Computed values

| crystal | symmetry | system | theory | highest principal long-wave refractive index | energy of the single oscillator that stands for its dispersion [eV] |
|---|---|---|---|---|---|
| Sr3Ga2O6 | I4/mmm | - | r²SCAN with the gap of HSE06, with independent particles | 1.90 | 8.9 |
| Bi2SbAsO8 | P-1 | - | r²SCAN+rVV10 with the gap of HSE06, with independent particles | 2.25 | 8.4 |
| BeS | P42/mnm | - | r²SCAN+rVV10 with the gap of HSE06, with independent particles | 2.20 | 8.6 |
| zirconium trisulfide (ZrS3) | P21/m | - | r²SCAN+rVV10 with the gap of HSE06, with independent particles | 2.80 | 4.9 |
| Ca3Sc2Ta2Mo3O20 | C2/c | - | r²SCAN with the gap of HSE06, with independent particles | 2.11 | 8.8 |
| NaSiB6 | Cmce | - | r²SCAN+rVV10 with the gap of HSE06, with independent particles | 2.73 | 6.7 |
| K2NaGaSb2 | Ibam | - | r²SCAN+rVV10 with the gap of HSE06, with independent particles | 3.00 | 3.3 |
| La2ZrS5 | Pnma | - | r²SCAN+rVV10 with the gap of HSE06, with independent particles | 2.89 | 5.0 |
| MgCd7Te8 | F-43m | - | r²SCAN+rVV10 with the gap of HSE06, with independent particles | 2.62 | 4.5 |
| LiLa2NbO6 | P21/c | - | r²SCAN with the gap of HSE06, with independent particles | 2.12 | 9.0 |
| beta-copper thiocyanate | R3m | - | r²SCAN with the gap of HSE06, with independent particles | 2.41 | 6.3 |
| B5PS | P63mc | - | r²SCAN with the gap of HSE06, with independent particles | 2.71 | 6.7 |
| Lu2O3 | Ia-3 | - | r²SCAN with the gap of HSE06, with independent particles | 1.93 | 10.9 |
| Sr3Ca2YAlSn5O18 | P21 | - | r²SCAN with the gap of HSE06, with independent particles | 1.92 | 10.1 |
| LaBiMgSiO6 | P21 | gap: HSE06 | r²SCAN with the gap of HSE06, with independent particles | 2.17 | 8.6 |
| bismuth(III) arsenate (BiAsO4) | C2/c | - | r²SCAN+rVV10 with the gap of HSE06, with independent particles | 2.30 | 8.3 |
| MgBe7Te8 | P213 | - | r²SCAN+rVV10 with the gap of HSE06, with independent particles | 2.57 | 6.1 |